Simulation summary

When Y8Ge3AsS4 in R-3m is calculated with r2SCAN meta-GGA, the permittivity at 633 nm (ε1) is 5.6 and the permittivity at 633 nm (ε2) is 9.7.

We ran r2SCAN meta-GGA on La4ZnIn3 in P4/mmm and found that its states at the Fermi level is 0.65 per eV per atom.